Calculated properties

We ran r2SCAN+rVV10 on orthorhombic Ba2SrPd [Immm] and found that its centre-to-centre layer separation in the crystal is 6.76 Å and its nearest atom-pair distance across the interlayer gap is 4.58 Å.
We ran r2SCAN+rVV10 on Ba4PdAs [P2/m] and found that its centre-to-centre layer separation in the crystal is 7.76 Å and its nearest atom-pair distance across the interlayer gap is 5.06 Å.
We ran r2SCAN+rVV10 on V2Se3 [C2/m] and found that its centre-to-centre layer separation in the crystal is 6.56 Å and its nearest atom-pair distance across the interlayer gap is 3.61 Å.
We ran r2SCAN+rVV10 on CuC6O4N8H4 [P-1] and found that its centre-to-centre layer separation in the crystal is 5.93 Å and its nearest atom-pair distance across the interlayer gap is 2.58 Å.
We ran r2SCAN+rVV10 on BaSr3Ir [P21] and found that its centre-to-centre layer separation in the crystal is 8.67 Å and its nearest atom-pair distance across the interlayer gap is 4.38 Å.
When MoTeSe [P63mc] is calculated with r2SCAN+rVV10, the centre-to-centre layer separation in the crystal is 6.79 Å and the nearest atom-pair distance across the interlayer gap is 3.88 Å.
When monoclinic V2O3(SeO3)2 [P21/c] is calculated with r2SCAN+rVV10, the centre-to-centre layer separation in the crystal is 5.41 Å and the nearest atom-pair distance across the interlayer gap is 2.78 Å.
We ran r2SCAN+rVV10 on triclinic C20H18N4O15P2V4 [P-1] and found that its centre-to-centre layer separation in the crystal is 8.79 Å and its nearest atom-pair distance across the interlayer gap is 2.30 Å.
When C14H24N6Rb2 [P-1] is calculated with r2SCAN+rVV10, the centre-to-centre layer separation in the crystal is 9.13 Å and the nearest atom-pair distance across the interlayer gap is 2.27 Å.